Calculated properties

Within DFT (LDA), Na2O in Fm-3m (remark: without LO-TO splitting) is found to have a highest-frequency Γ mode without LO–TO splitting of 307 cm⁻¹.

NbCo2NiSi2 in Pmn21 was studied in SevenNet-l3i5 (machine-learned potential) (remark: without LO-TO splitting), where its highest-frequency Γ mode without LO–TO splitting equals 433 cm⁻¹.